First-principles data

Task: estimate the r2SCAN result for a Zn atom (bonded to 5 O; to 4 O without the defect; 3.67 Å from the defect) at interstitial H (charge -1; as a hydroxyl; nearest metals Zn at 2.5 Å, Zn at 2.5 Å, Zn at 2.5 Å, Zn at 2.6 Å and Zn at 3.1 Å) in a-InZnO (In:Zn = 1:5) (remark: not checked against measurements; a learned potential made the glass; it may ionize in a larger cell; metals trap two of the electrons, and in HSE06 such forms are almost never as stable as charge +1; without the cell's charged background, about 0.2 eV higher per unit of positive charge; with the core hole its sign may differ).
Answer: initial-state Zn 1s binding energy relative to the average for zinc in the defect-free film 0.06 eV and Zn 1s binding energy shift without final-state effects, relative to the same atom in the absence of the defect 0.12 eV